Simulation summary

Compound, Case, Method, Remark, ¹⁷O C_Q [MHz]
amorphous form of InGaZnO₄, "O atom (bonded to 1 In, 1 Ga and 1 Zn; 2.87 Å from the defect) at interstitial H (charge -1; as H on metal; nearest metals Ga at 1.6 Å, Ga at 2.1 Å, Zn at 3.3 Å, In at 3.3 Å and Ga at 3.3 Å)", LAK on r2SCAN geometries, such values missed their lab check; a learned potential made the glass; usually not the lowest form at this charge, 4.55